Simulation summary

When a sheet of Hf1 S1 Se3 Zr1 (Cm) (2 layers) is calculated with r²SCAN+D3(BJ) (remark: doubtful), the electron affinity is 5.15 eV. When a sheet of vanadium(IV) selenide is calculated with HLE16, the electron affinity is 7.03 eV. When the (010) surface of Sr2Zn3O5 (Immm) (8.4 Å film) is calculated with r2SCAN, the electron affinity is 2.57 eV. When the (1 0 0) surface of Pb3 Se4 Sn1 (I4/mmm) (9.1 Å film) is calculated with r²SCAN+rVV10, the electron affinity is 3.65 eV. When the (11-20) surface of Mn2ZnO6 (P-31m) (9.6 Å film) is calculated with HSE06 (remark: doubtful), the electron affinity is 6.77 eV. We ran LDA on the (1 1 0) surface of Cl1 F1 Rb1 (I4/mmm) (8.4 Å film) and found that its electron affinity is 3.19 eV. When the (100) surface of TbOCl (P4/nmm) (3.9 Å film) is calculated with PBEsol, the electron affinity is 4.46 eV. When a sheet of I6 Mg2 V1 (P-31m) (2 layers) is calculated with HSE12, the electron affinity is 2.37 eV. When the (1 0 0) surface of Ag1 Cd2 Ga1 O4 (I-42m) (10.2 Å film) is calculated with HSE06, the electron affinity is 5.95 eV. When the (11-20) surface of CdHgO2 (R-3m) (7.0 Å film) is calculated with r2SCAN, the electron affinity is 4.34 eV. We ran AM05 on the (110) surface of YScN2 (I41/amd) (13.3 Å film) and found that its electron affinity is 2.25 eV. When the (10-11) surface of sodium manganese trichloride (R-3) (10.8 Å film) is calculated with LDA, the electron affinity is 3.67 eV. When a sheet of ZrSnSSe3 (Pm) (2 layers) is calculated with MS0 (remark: doubtful), the electron affinity is 5.25 eV. When the (0 1 0) surface of tantalum(IV) oxide (P2<sub>1</sub>/c) (4.8 Å film) is calculated with r²SCAN+D3(BJ)-ATM, the electron affinity is 4.22 eV. When the (0 1 0) surface of cesium trifluorostannate (Pnma) (6.8 Å film) is calculated with HISS+SOC, the electron affinity is 1.45 eV. We ran r2SCAN on the (110) surface of Cs2NaTiCl6 (Fm-3m) (10.9 Å film) and found that its electron affinity is 4.23 eV. We ran LDA on a sheet of Se1 Si2 (Cmcm) (1 layer) and found that its electron affinity is 4.74 eV. We ran BEEF-vdW on the (0 1 0) surface of Ca2 Cd1 Sb2 (Cmc2<sub>1</sub>) (8.6 Å film) and found that its electron affinity is 2.98 eV. We ran LDA on the (0 1 0) surface of Fe1 Sb1 Se1 (P2<sub>1</sub>/c) (12.1 Å film) and found that its electron affinity is 4.69 eV. When a sheet of F2 O6 P2 Ti1 (P-3m1) (2 layers) is calculated with LDA, the electron affinity is 5.60 eV. We ran optB86b-vdW on a sheet of Mo1 S1 Se3 W1 (P2/m) (1 layer) (remark: doubtful) and found that its electron affinity is 3.79 eV. When the (1 0 0) surface of Cd1 S1 Se2 Zn2 (I-4m2) (4.0 Å film) is calculated with HSE06, the electron affinity is 3.15 eV. When a (11-20) film of Li2TlAsI6 (about 11 Å thick (on the ordered crystal's own axes), with Br for the outermost I) is calculated with TM (remark: doubtful: a label or description may not fit the structure that was computed), the electron affinity is 4.31 eV. When the (0 1 0) surface of Cd1 Mg2 Te3 (Cc) (13.7 Å film) is calculated with HISS, the electron affinity is 3.31 eV.